β-silicon nitride (P63/m, no. 176), complex formed by the H interstitial and the H interstitial, charge -1, spin 1/2, about Cs symmetry, nucleus: H with 1 H at 0.74 Å, part of the defect, 2.84 Å from the atom with the most spin, mean of 2 alike
functional: DFT-HSE06
remark: this charge is never the stable one
principal ¹H hyperfine value (smallest in size): -2.15 MHz
principal ¹H hyperfine value (middle in size): -2.63 MHz
principal ¹H hyperfine value (largest in size): 3.85 MHz

silicon, complex formed by the Fe interstitial and a substitutional In impurity, charge 0, spin 3/2, about C2v symmetry, nucleus: Fe with 9 Si at 2.42 to 2.81 Å and 1 In at 2.74 Å, part of the defect and with the most spin
functional: DFT-HSE06
remark: transition-metal guests' couplings missed their lab check; the orbital term is left out, and may be large
isotropic ⁵⁷Fe hyperfine coupling a: -13.7 MHz
axial ⁵⁷Fe hyperfine coupling b (A∥ = a + 2b): -2.22 MHz

a-Al2O3 (7.2 OH/nm²) bearing O-WCl4* from O-H* + WCl5 → O-WCl4* + HCl, reaction WCl4* + H2 → WHCl3* + HCl, 1.11 nm² cell, gas at 10 Pa
functional: transition-state theory on r2SCAN+rVV10
remark: not checked against measurements; one patch of a glass that a learned potential made; the precursor's own reaction is doubtful; the slab has a lower form
log10 of the rate constant of desorption of the gaseous product in s⁻¹ (250 °C): 11.2
log10 of the reaction probability per collision (250 °C): -12.8

amorphous mixed oxide of indium, gallium and zinc in the atomic proportions 5:1:6, O atom (bonded to 2 In and 2 Zn at 1.98 to 2.17 Å), defect-free, quenched sample 3
functional: HSE06 on r2SCAN geometries
remark: such values missed their lab check; a learned potential made the glass
quadrupole coupling C_Q of ¹⁷O: -2.30 MHz

CF adsorbed on Ru(0001), with a quarter layer of O in hcp hollows (2×2), coverage 0.99 per nm², intact
functional: RPBE
remark: not checked against measurements; at best metastable, as a reacted form is lower in r2SCAN+rVV10
adsorption energy (negative if bound): -4.32 eV

slab model of the tetragonal Hf0.5Zr0.5O2 (101) surface (P42/nmc, free-standing, 5 cation layers), indexed on a 3.6 × 3.6 × 5.2 Å cell, Hf and Zr in alternate planes, with 2 H2O taken up on each face per 45 Å² cell
functional: r2SCAN+rVV10
remark: not checked against measurements; it may have no barrier to the lower form; sensitive to the arrangement of H; only metastable
mean bond length of OH bound to 1 cation (at the face with the higher vacuum level): 2.02 Å
mean Bader charge of OH bound to 1 cation (at the face with the higher vacuum level): -0.66 e
mean bond length of OH bound to 2 cations (at the face with the higher vacuum level): 2.15 Å
mean Bader charge of OH bound to 2 cations (at the face with the higher vacuum level): -0.68 e
mean bond length of H2O bound to 1 cation (at the face with the higher vacuum level): 2.23 Å
mean Bader charge of H2O bound to 1 cation (at the face with the higher vacuum level): 0.01 e

cubic molybdenum (Im-3m, no. 229), randomly distributed substitutional P on Mo sites, 12.0 per 100 lattice sites, atoms at rest, averaged over directions
functional: r2SCAN + Kubo-Greenwood on PBEsol geometries
remark: not checked against measurements
residual resistivity: 87.6 μΩ cm
residual resistivity per defect concentration: 7.3 μΩ cm per % of sites

the gas-phase dissociative ionization e⁻ + RuF(CO) → RuF⁺ + CO + 2 e⁻
functional: ωB97M-V//ωB97X-D3(BJ)
remark: not checked against measurements
thermochemical threshold energy at 0 K: 9.99 eV

2H-tungsten disulfide (P63/mmc, no. 194), F interstitial, with the pure elements as reservoirs
functional: rev-vdW-DF2 with HSE06 band edges
remark: a lower state may be missing; not checked against measurements
formation energy with Fermi level in mid gap: -1.12 eV
most stable charge with Fermi level in mid gap: -1 e

amorphous InGaZnO4, O atom (bonded to 1 In, 1 Ga and 2 Zn; 3.83 Å from the defect) at an O vacancy holding two H (charge +2; as one H on metal and a hydroxyl; the missing O was bonded to 1 Ga and 3 Zn; nearest metals Zn at 1.8 Å, Zn at 1.9 Å, Zn at 2.7 Å, Ga at 3.1 Å and In at 3.4 Å)
functional: DFT-r2SCAN
remark: such values missed their lab check; a learned potential made the glass
quadrupole coupling C_Q of ¹⁷O: 3.66 MHz
field-gradient asymmetry η: 0.22

amorphous SiO2 with 4.1 OH per nm², MoO2Cl2 adsorbed on a full inhibitor layer of butyl(dimethylamino)dimethylsilane (bound by SiMe2(nBu)(NMe2) + H* → SiC6H15* + C2H7N; 2.1 per nm²), 1.45 nm² cell, gas at 10 Pa
functional: transition-state theory on rev-vdW-DF2//r2SCAN+rVV10
remark: not checked against measurements; one patch of a glass that a learned potential made; the slab has a lower form; with estimated vibrations
log10 of the equilibrium fractional coverage by the intact molecule, ignoring reactions (400 °C): -9.9

acetic acid adsorbed on hydroxylated wurtzite ZnO(10-10), with 3.0 terminal OH, 3.0 bridging OH and 3.0 H2O per nm², coverage 0.75 per nm², intact
functional: r2SCAN+rVV10
remark: at best metastable, as a reacted form is lower in r2SCAN+rVV10
deformation energy of the surface: 0.50 eV
deformation energy of the adsorbate: 0.20 eV
interaction energy of the deformed adsorbate and surface: -1.59 eV
nonlocal dispersion term of the adsorption energy: -0.22 eV

a free-standing (101) film of 7 cation layers cut from non-polar orthorhombic (Pbcn) ZrO2, indexed on a 5.0 × 5.6 × 5.2 Å cell, bare
functional: PBEsol on r2SCAN+rVV10 geometries
remark: not checked against measurements
energy of the crystal that it was cut from relative to the bulk monoclinic (P21/c) phase: 159.5 meV per cation

MoCl5 adsorbed on Ir(111), with a quarter layer of O in fcc hollows (2×2), coverage 0.98 per nm², intact
functional: vdW-DF2
remark: at best metastable, as a reacted form is lower in r2SCAN+rVV10; a bond of the surface opens
shortest bond from adsorbate Mo to surface O: 1.79 Å

one H2O molecule on free-standing graphene with a six-atom hole (one ring) whose 6 rim atoms are replaced by O
functional: r2SCAN+rVV10
remark: r2SCAN+rVV10 missed its lab check on the few such cases measured; only a gas that has settled in a well meets a barrier
energy relative to the free gas (at the transition state for passing through): -0.085 eV

As2Se3 (C2/m), Ga on As's site, on the 4i site with 6 Se neighbours at a mean 2.68 Å
functional: r2SCAN+rVV10 with HSE06 band edges
remark: a charge may not be stable; a further charge may be stable; a lower state may be missing; this method missed its lab check
lowest stable charge: -2 e

monoclinic HfO2 (P21/c), interstitial Fe, charge +1, spin 3/2, about Ci symmetry
functional: DFT-HSE06
net spin on all the Fe atoms: 2.93 electrons
net spin on all the Hf atoms: -0.11 electrons
net spin on all the O atoms: 0.18 electrons

gas-phase reaction HfCl4 + SiF(OSiH3)3 → HfCl3F + SiCl(OSiH3)3, second reactant: a molecular model of a fluoride; surface modeled: silica
functional: PBE0-D3(BJ)//ωB97X-D3(BJ)
remark: not checked against measurements; another of the model's groups binds in the highest saddle, which may lie too low
activation enthalpy at 298 K (from separated reactants, singlet path): 42.1 kJ/mol

carbon-doped oxide (SiCOH) with two CH3 for every three Si (amorphous Si27C18O45H54 model), one NO molecule
functional: rev-vdW-DF2 on r2SCAN+rVV10 geometries
remark: not checked against measurements; the glass is a bond-switching model; the search can miss sites where the gas takes an electron or reacts; in some cells a structure isn't fully relaxed
solution energy at the lowest site (from the free gas, negative if bound, median over 5 cells): -0.26 eV

diamond-cubic Ge (Fd-3m), interstitial B, charge +1, no free-carrier scattering, 1e20 defects/cm³
functional: r2SCAN + T-matrix and Boltzmann transport
remark: this method missed its lab check on dopants that give free carriers
lattice thermal conductivity at 300 K (free paths limited by boundaries to 20 nm): 6.26 W/(m K)
lattice thermal conductivity at 300 K (free paths limited by boundaries to 100 nm): 11.8 W/(m K)
lattice thermal conductivity at 300 K (free paths limited by boundaries to 1000 nm): 21.6 W/(m K)

bare Co(0001), tricarbonyl(trimethylenemethane)ruthenium adsorbed on a full inhibitor layer of ethanol (bound by EtOH → C2H5O* + ½ H2; 5.4 per nm²), 1.47 nm² cell
functional: r2SCAN+rVV10
shortest distance from the molecule's O to an inhibitor's H: 2.59 Å
height of the precursor's Ru above the undisturbed layer's top heavy atom: 3.5 Å
net Bader charge of the adsorbed molecule: -0.02 e

amorphous In-Ga-Zn oxide (In:Ga:Zn = 2:3:1), O atom (bonded to 1 In, 1 Ga and 1 Zn; 2.59 Å from the defect) at interstitial H (charge -1; as H on metal; nearest metals Ga at 1.8 Å, In at 2.0 Å, Ga at 2.8 Å, Ga at 3.0 Å and Ga at 3.2 Å)
functional: LAK on r2SCAN geometries
remark: such values missed their lab check; a learned potential made the glass; usually not the lowest form at this charge
quadrupole coupling C_Q of ¹⁷O: 4.39 MHz

dangling bond on an As atom bonded to one Al, one Ga and one In, near the interface of Al2O3 with As-terminated In0.5Ga0.5As(001), 1.1 Å into the In0.5Ga0.5As from interface 1, the upper As-terminated (001) face of In0.5Ga0.5As against Al2O3
functional: DFT-HSE06
remark: one site in one model; this method missed its lab check
isotropic As-75 hyperfine coupling of the atom with the most spin (charge state 0): 414.7 MHz

the aqueous cleavage of the Si-Cl bond of SiH3-Cl by OH⁻, 3 further explicit waters, etchant at 1 mol/L, direct path with no adduct
functional: DLPNO-CCSD(T)/CBS//B3LYP-D4 plus ωB97M-V/SMD solvation
remark: this method missed its lab check; rough, as its top isn't a saddle
Gibbs energy barrier at 25 °C (largest rise from the reactants or any minimum reached first): 33.9 kJ/mol
log10 of the Eyring rate per bond in s⁻¹ (25 °C, 1 mol/L of etchant): 6.9

amorphous mixed oxide of indium, gallium and zinc in the atomic proportions 2:1:1, O atom (bonded to 1 In, 1 Ga and 1 Zn; 3.78 Å from the defect) at interstitial H (charge +1; as a hydroxyl; nearest metals In at 2.4 Å, In at 2.5 Å, Ga at 2.6 Å, In at 2.8 Å and In at 3.0 Å)
functional: LAK on r2SCAN geometries
remark: such values missed their lab check; a learned potential made the glass
quadrupole coupling C_Q of ¹⁷O: 4.90 MHz

amorphous In-Ga-Zn oxide (In:Ga:Zn = 1:1:2), Ga atom (bonded to 4 O; 3.71 Å from the defect) at an O vacancy holding one H (charge -1; as H on metal; the missing O was bonded to 1 In, 1 Ga and 2 Zn; nearest metals Zn at 2.1 Å, In at 2.3 Å, Zn at 2.3 Å, Ga at 2.5 Å and Ga at 3.4 Å)
functional: LAK on r2SCAN geometries
remark: such values missed their lab check; a learned potential made the glass; metals trap two of the electrons, and in HSE06 such forms are almost never as stable as charge +1; includes a lasting rearrangement of the glass
quadrupole coupling C_Q of ⁷¹Ga: 8.2 MHz

Ag(111) (one adatom), reaction AgI(PMe3)* → AgI(PMe3)(g) at the added Ag atom (originally bonded to 3 Ag), 1.80 nm² cell
functional: rev-vdW-DF2//r2SCAN+rVV10
remark: not checked against measurements
desorption energy of the etch product: 1.72 eV

gas-phase dissociative electron attachment e⁻ + SiEt(OMe) → Si(OMe) + C2H5⁻
functional: PBE0-D3(BJ)//ωB97X-D3(BJ)
remark: not checked against measurements
thermochemical threshold energy at 0 K: 3.22 eV

aqueous conversion of [CoI(H2O)5]⁺ (octahedral, quartet) to [CoI(H2O)4]⁺ (trigonal bipyramidal, quartet), balanced by liquid water
functional: PBE0-D3(BJ)/SMD//B3LYP-D4 with no outer waters
remark: not checked against measurements
standard Gibbs energy change at 25 °C: 9.4 kJ/mol

hexagonal lanthanum oxide (P-3m1, no. 164), H interstitial, in its lowest form at each charge
functional: DFT-r2SCAN
remark: not checked against measurements
lowest principal value of the elastic dipole (positive if it expands the crystal) (charge -1, Fermi level at the valence band top): 0.0 eV
middle principal value of the elastic dipole (positive if it expands the crystal) (charge -1, Fermi level at the valence band top): 5.4 eV
highest principal value of the elastic dipole (positive if it expands the crystal) (charge -1, Fermi level at the valence band top): 5.4 eV

aqueous SiF3-OSi(OH)F2 + F⁻ reaction (Si–O cleavage, SiO2 cluster model), 3 further explicit waters, etchant at 1 mol/L, associative path
functional: r2SCAN-D4/SMD//B3LYP-D4
remark: this method missed its lab check; the change with temperature is unreliable
log10 of the Eyring rate per bond in s⁻¹ (80 °C, 1 mol/L of etchant): 6.6

cubic indium oxide, complex formed by the H interstitial and a N substitutional on O, charge +1, spin 1/2, about C1 symmetry, nucleus: In with 5 O at 2.15 to 2.23 Å and 1 N at 2.19 Å, 2.19 Å from the atom with the most spin
functional: DD-PBE0 on HSE06 geometries
remark: this charge is never the stable one; the sign means little, as η is near 1
quadrupole coupling eQVzz/h of ¹¹⁵In: 122 MHz